When the isolated neutral Ga–Rh diatomic system (lowest electronic state found, classical scattering by the repulsive part of the potential, by centre-of-mass energy) is calculated with scalar-relativistic ωB97M-V (remark: not checked against measurements), the momentum-transfer cross section (at 100 eV) is 4.26 Å², the momentum-transfer cross section (at 300 eV) is 2.71 Å², the momentum-transfer cross section (at 1000 eV) is 1.47 Å² and the momentum-transfer cross section (at 3000 eV) is 0.798 Å².

When the isolated neutral Zn–Os diatomic system (lowest electronic state found, classical scattering by the repulsive part of the potential, by centre-of-mass energy) is calculated with scalar-relativistic r2SCAN (remark: not checked against measurements), the momentum-transfer cross section (at 100 eV) is 4.40 Å², the momentum-transfer cross section (at 300 eV) is 2.83 Å², the momentum-transfer cross section (at 1000 eV) is 1.63 Å² and the momentum-transfer cross section (at 3000 eV) is 0.922 Å².

When an isolated pair of neutral Na and Kr atoms (lowest electronic state found, classical scattering by the repulsive part of the potential, by centre-of-mass energy) is calculated with scalar-relativistic MP2 (remark: not checked against measurements), the momentum-transfer cross section (at 100 eV) is 3.34 Å², the momentum-transfer cross section (at 300 eV) is 1.85 Å², the momentum-transfer cross section (at 1000 eV) is 0.906 Å² and the momentum-transfer cross section (at 3000 eV) is 0.408 Å².

When the isolated neutral K–Ca diatomic system (lowest electronic state found, classical scattering by the repulsive part of the potential, by centre-of-mass energy) is calculated with scalar-relativistic LDA (remark: not checked against measurements), the momentum-transfer cross section (at 100 eV) is 3.66 Å², the momentum-transfer cross section (at 300 eV) is 2.02 Å², the momentum-transfer cross section (at 1000 eV) is 0.943 Å² and the momentum-transfer cross section (at 3000 eV) is 0.415 Å².

When an isolated pair of neutral Ar and Rh atoms (lowest electronic state found, classical scattering by the repulsive part of the potential, by centre-of-mass energy) is calculated with scalar-relativistic ωB97M-V (remark: not checked against measurements), the momentum-transfer cross section (at 100 eV) is 3.86 Å², the momentum-transfer cross section (at 300 eV) is 2.39 Å², the momentum-transfer cross section (at 1000 eV) is 1.29 Å² and the momentum-transfer cross section (at 3000 eV) is 0.629 Å².

We ran scalar-relativistic r2SCAN on the isolated neutral Ti–Fe diatomic system (lowest electronic state found, classical scattering by the repulsive part of the potential, by centre-of-mass energy) (remark: not checked against measurements) and found that its momentum-transfer cross section (at 100 eV) is 2.77 Å², its momentum-transfer cross section (at 300 eV) is 1.76 Å², its momentum-transfer cross section (at 1000 eV) is 0.988 Å² and its momentum-transfer cross section (at 3000 eV) is 0.498 Å².

When the isolated neutral Ti–Re diatomic system (lowest electronic state found, classical scattering by the repulsive part of the potential, by centre-of-mass energy) is calculated with scalar-relativistic MP2 (remark: not checked against measurements; less sure, as one determinant describes the pair poorly; far from CCSD(T), as second order isn't enough), the momentum-transfer cross section (at 100 eV) is 3.84 Å², the momentum-transfer cross section (at 300 eV) is 2.57 Å², the momentum-transfer cross section (at 1000 eV) is 1.49 Å² and the momentum-transfer cross section (at 3000 eV) is 0.805 Å².

We ran scalar-relativistic CCSD(T) on the isolated neutral Ru–La diatomic system (lowest electronic state found, classical scattering by the repulsive part of the potential, by centre-of-mass energy) (remark: not checked against measurements; less sure, as one determinant describes the pair poorly) and found that its momentum-transfer cross section (at 100 eV) is 4.99 Å², its momentum-transfer cross section (at 300 eV) is 3.42 Å² and its momentum-transfer cross section (at 1000 eV) is 1.98 Å².

When the isolated neutral V–Ge diatomic system (lowest electronic state found, classical scattering by the repulsive part of the potential, by centre-of-mass energy) is calculated with scalar-relativistic Hartree-Fock (remark: not checked against measurements), the momentum-transfer cross section (at 100 eV) is 3.78 Å², the momentum-transfer cross section (at 300 eV) is 2.26 Å², the momentum-transfer cross section (at 1000 eV) is 1.13 Å² and the momentum-transfer cross section (at 3000 eV) is 0.575 Å².

We ran scalar-relativistic CCSD(T) on the isolated neutral Mn–Pb diatomic system (lowest electronic state found, classical scattering by the repulsive part of the potential, by centre-of-mass energy) (remark: not checked against measurements) and found that its momentum-transfer cross section (at 100 eV) is 4.95 Å² and its momentum-transfer cross section (at 300 eV) is 3.05 Å².

We ran scalar-relativistic PBE0 on the isolated neutral Si–Y diatomic system (lowest electronic state found, classical scattering by the repulsive part of the potential, by centre-of-mass energy) (remark: not checked against measurements) and found that its momentum-transfer cross section (at 100 eV) is 3.93 Å², its momentum-transfer cross section (at 300 eV) is 2.27 Å², its momentum-transfer cross section (at 1000 eV) is 1.07 Å² and its momentum-transfer cross section (at 3000 eV) is 0.505 Å².

We ran scalar-relativistic MP2 on an isolated pair of neutral Al and As atoms (lowest electronic state found, classical scattering by the repulsive part of the potential, by centre-of-mass energy) (remark: not checked against measurements) and found that its momentum-transfer cross section (at 100 eV) is 3.16 Å², its momentum-transfer cross section (at 300 eV) is 1.83 Å², its momentum-transfer cross section (at 1000 eV) is 0.926 Å² and its momentum-transfer cross section (at 3000 eV) is 0.426 Å².

We ran scalar-relativistic MP2 on the isolated neutral Pt–Pb diatomic system (lowest electronic state found, classical scattering by the repulsive part of the potential, by centre-of-mass energy) (remark: not checked against measurements) and found that its momentum-transfer cross section (at 100 eV) is 6.09 Å² and its momentum-transfer cross section (at 300 eV) is 4.10 Å².

When the isolated neutral Te–Lu diatomic system (lowest electronic state found, classical scattering by the repulsive part of the potential, by centre-of-mass energy) is calculated with scalar-relativistic Hartree-Fock (remark: not checked against measurements), the momentum-transfer cross section (at 100 eV) is 5.83 Å², the momentum-transfer cross section (at 300 eV) is 3.66 Å², the momentum-transfer cross section (at 1000 eV) is 2.06 Å² and the momentum-transfer cross section (at 3000 eV) is 1.16 Å².

We ran scalar-relativistic LDA on an isolated pair of neutral Mg and Ge atoms (lowest electronic state found, classical scattering by the repulsive part of the potential, by centre-of-mass energy) (remark: not checked against measurements) and found that its momentum-transfer cross section (at 100 eV) is 2.99 Å², its momentum-transfer cross section (at 300 eV) is 1.75 Å², its momentum-transfer cross section (at 1000 eV) is 0.858 Å² and its momentum-transfer cross section (at 3000 eV) is 0.393 Å².

We ran scalar-relativistic Hartree-Fock on the isolated neutral Ar–Ti diatomic system (lowest electronic state found, classical scattering by the repulsive part of the potential, by centre-of-mass energy) (remark: not checked against measurements) and found that its momentum-transfer cross section (at 100 eV) is 3.61 Å², its momentum-transfer cross section (at 300 eV) is 2.00 Å², its momentum-transfer cross section (at 1000 eV) is 0.948 Å² and its momentum-transfer cross section (at 3000 eV) is 0.422 Å².

We ran scalar-relativistic Hartree-Fock on an isolated pair of neutral Mg and Cd atoms (lowest electronic state found, classical scattering by the repulsive part of the potential, by centre-of-mass energy) (remark: not checked against measurements) and found that its momentum-transfer cross section (at 100 eV) is 3.71 Å², its momentum-transfer cross section (at 300 eV) is 2.23 Å², its momentum-transfer cross section (at 1000 eV) is 1.09 Å² and its momentum-transfer cross section (at 3000 eV) is 0.518 Å².

When the isolated neutral Sc–Y diatomic system (lowest electronic state found, classical scattering by the repulsive part of the potential, by centre-of-mass energy) is calculated with scalar-relativistic CCSD(T) (remark: not checked against measurements), the momentum-transfer cross section (at 100 eV) is 4.19 Å², the momentum-transfer cross section (at 300 eV) is 2.52 Å² and the momentum-transfer cross section (at 1000 eV) is 1.29 Å².

When the isolated neutral H–Cs diatomic system (lowest electronic state found, classical scattering by the repulsive part of the potential, by centre-of-mass energy) is calculated with scalar-relativistic r2SCAN (remark: not checked against measurements), the momentum-transfer cross section (at 100 eV) is 1.40 Å², the momentum-transfer cross section (at 300 eV) is 0.621 Å², the momentum-transfer cross section (at 1000 eV) is 0.221 Å² and the momentum-transfer cross section (at 3000 eV) is 0.0715 Å².

We ran scalar-relativistic CCSD(T) on an isolated pair of neutral Na and Ir atoms (lowest electronic state found, classical scattering by the repulsive part of the potential, by centre-of-mass energy) (remark: not checked against measurements) and found that its momentum-transfer cross section (at 100 eV) is 3.62 Å², its momentum-transfer cross section (at 300 eV) is 2.21 Å² and its momentum-transfer cross section (at 1000 eV) is 1.13 Å².

When an isolated pair of neutral Fe and Os atoms (lowest electronic state found, classical scattering by the repulsive part of the potential, by centre-of-mass energy) is calculated with scalar-relativistic CCSD(T) (remark: not checked against measurements; less sure, as one determinant describes the pair poorly), the momentum-transfer cross section (at 100 eV) is 3.96 Å².

When the isolated neutral Br–Ba diatomic system (lowest electronic state found, classical scattering by the repulsive part of the potential, by centre-of-mass energy) is calculated with scalar-relativistic CCSD(T) (remark: not checked against measurements; a point of its curve is missing; less sure, as one determinant describes the pair poorly), the momentum-transfer cross section (at 1000 eV) is 1.85 Å² and the momentum-transfer cross section (at 3000 eV) is 0.963 Å².

When the isolated neutral Pd–Pt diatomic system (lowest electronic state found, classical scattering by the repulsive part of the potential, by centre-of-mass energy) is calculated with scalar-relativistic Hartree-Fock (remark: not checked against measurements), the momentum-transfer cross section (at 100 eV) is 5.29 Å², the momentum-transfer cross section (at 300 eV) is 3.46 Å², the momentum-transfer cross section (at 1000 eV) is 2.05 Å² and the momentum-transfer cross section (at 3000 eV) is 1.17 Å².

We ran scalar-relativistic Hartree-Fock on the isolated neutral Li–Pb diatomic system (lowest electronic state found, classical scattering by the repulsive part of the potential, by centre-of-mass energy) (remark: not checked against measurements) and found that its momentum-transfer cross section (at 100 eV) is 2.50 Å², its momentum-transfer cross section (at 300 eV) is 1.32 Å², its momentum-transfer cross section (at 1000 eV) is 0.575 Å² and its momentum-transfer cross section (at 3000 eV) is 0.241 Å².

We ran scalar-relativistic ωB97M-V on the isolated neutral Ar–Pb diatomic system (lowest electronic state found, classical scattering by the repulsive part of the potential, by centre-of-mass energy) (remark: not checked against measurements) and found that its momentum-transfer cross section (at 100 eV) is 4.94 Å², its momentum-transfer cross section (at 300 eV) is 2.95 Å², its momentum-transfer cross section (at 1000 eV) is 1.57 Å² and its momentum-transfer cross section (at 3000 eV) is 0.802 Å².

We ran scalar-relativistic MP2 on the isolated neutral Ti–Ir diatomic system (lowest electronic state found, classical scattering by the repulsive part of the potential, by centre-of-mass energy) (remark: not checked against measurements; far from CCSD(T), as second order isn't enough) and found that its momentum-transfer cross section (at 100 eV) is 3.92 Å², its momentum-transfer cross section (at 300 eV) is 2.62 Å², its momentum-transfer cross section (at 1000 eV) is 1.52 Å² and its momentum-transfer cross section (at 3000 eV) is 0.824 Å².

We ran scalar-relativistic MP2 on an isolated pair of neutral Zn and Cd atoms (lowest electronic state found, classical scattering by the repulsive part of the potential, by centre-of-mass energy) (remark: not checked against measurements) and found that its momentum-transfer cross section (at 100 eV) is 4.44 Å².

We ran scalar-relativistic r2SCAN on the isolated neutral Ge–Rh diatomic system (lowest electronic state found, classical scattering by the repulsive part of the potential, by centre-of-mass energy) (remark: not checked against measurements) and found that its momentum-transfer cross section (at 100 eV) is 4.30 Å², its momentum-transfer cross section (at 300 eV) is 2.78 Å², its momentum-transfer cross section (at 1000 eV) is 1.51 Å² and its momentum-transfer cross section (at 3000 eV) is 0.810 Å².

We ran scalar-relativistic LDA on an isolated pair of neutral Mg and Y atoms (lowest electronic state found, classical scattering by the repulsive part of the potential, by centre-of-mass energy) (remark: not checked against measurements) and found that its momentum-transfer cross section (at 100 eV) is 3.73 Å², its momentum-transfer cross section (at 300 eV) is 2.02 Å², its momentum-transfer cross section (at 1000 eV) is 0.984 Å² and its momentum-transfer cross section (at 3000 eV) is 0.454 Å².

We ran scalar-relativistic MP2 on the isolated neutral P–Sc diatomic system (lowest electronic state found, classical scattering by the repulsive part of the potential, by centre-of-mass energy) (remark: not checked against measurements; less sure, as one determinant describes the pair poorly) and found that its momentum-transfer cross section (at 100 eV) is 3.26 Å², its momentum-transfer cross section (at 300 eV) is 1.91 Å², its momentum-transfer cross section (at 1000 eV) is 0.840 Å² and its momentum-transfer cross section (at 3000 eV) is 0.369 Å².

We ran scalar-relativistic MP2 on the isolated neutral Ni–Rh diatomic system (lowest electronic state found, classical scattering by the repulsive part of the potential, by centre-of-mass energy) (remark: not checked against measurements; less sure, as one determinant describes the pair poorly; far from CCSD(T), as second order isn't enough) and found that its momentum-transfer cross section (at 100 eV) is 3.80 Å², its momentum-transfer cross section (at 300 eV) is 2.45 Å², its momentum-transfer cross section (at 1000 eV) is 1.39 Å² and its momentum-transfer cross section (at 3000 eV) is 0.761 Å².

When the isolated neutral C–Cu diatomic system (lowest electronic state found, classical scattering by the repulsive part of the potential, by centre-of-mass energy) is calculated with scalar-relativistic PBE0 (remark: not checked against measurements), the momentum-transfer cross section (at 100 eV) is 1.87 Å², the momentum-transfer cross section (at 300 eV) is 1.08 Å², the momentum-transfer cross section (at 1000 eV) is 0.519 Å² and the momentum-transfer cross section (at 3000 eV) is 0.214 Å².